{"compound": "CoPt3", "space_group": "Pm-3m", "system": "-3% biaxial strain in the (001) plane", "method": "PET-OMat-S (machine-learned potential)", "energy relative to the unstrained structure [meV atom⁻¹]": 24.33, "mean in-plane stress σ_∥ (positive = tensile) [GPa]": -9.562}
{"compound": "ordered ZnSe0.25S0.5Te0.25", "space_group": "Cm", "method": "GW (G0W0@r2SCAN)", "computed band gap [eV]": 2.0}
{"compound": "ordered Sn0.4Ge0.6", "space_group": "Imma", "method": "GFN1-xTB (tight binding)", "compression modulus [GPa]": 67}
{"compound": "Co2Al3", "space_group": "I4/mmm", "method": "LDA", "density of states within about 0.2 eV of the Fermi energy [states/eV per atom]": 0.665, "degree of spin polarisation around E_F [%]": -7.83, "largest local spin magnetic moment μ_spin [μ_B]": 0.305}
{"compound": "Mo2Te8TiW", "space_group": "Pmm2", "system": "at 2 GPa", "method": "r2SCAN+rVV10", "remark": "without LO-TO splitting", "highest phonon wavenumber at q = 0 (without LO–TO splitting) [cm^-1]": 295}
{"compound": "ScGaAl2N4", "space_group": "Cmmm", "system": "+1.5% uniaxial strain along [100], other dimensions held", "method": "B1WC", "computed band gap [eV]": 3.3}
{"compound": "AgPd2Pt", "space_group": "P4/mmm", "system": "fixed MgPtPd2 cell", "method": "HSE03", "computed band gap [eV]": 0.0}
{"compound": "CdZr3", "space_group": "Pm-3m", "method": "r2SCAN", "volume per atom [Å3/atom]": 22}
{"compound": "MoNTa", "space_group": "P4/nmm", "method": "r2SCAN", "remark": "without LO-TO splitting", "highest phonon wavenumber at q = 0 (without LO–TO splitting) [cm^-1]": 595}
{"compound": "AlBiSe", "space_group": "P21/m", "system": "-2.4% [010] uniaxial strain", "method": "HSE06+D3(BJ)", "computed band gap [eV]": 0.3}
{"compound": "C3NbVW", "space_group": "Amm2", "method": "LDA", "remark": "doubtful: it includes the strain energy of another functional's geometry", "ΔE_f [eV/atom]": -0.1}
{"compound": "AgAl3Si2Y3", "space_group": "P-62m", "method": "r2SCAN", "phonon resistivity ρ_ph perpendicular to c at T = 300 K [micro-ohm cm]": 45.14, "phonon-limited resistivity along the c axis at 300 K [micro-ohm cm]": 79.93, "EPC constant λ": 0.525, "conduction-electron mean free path at 300 K [nm]": 4.645}